With DFT (PBE), we obtain for MgAl<sub>2</sub>(100) (Cmcm) (4.2-Å-thick slab) a work function of 3.91 eV.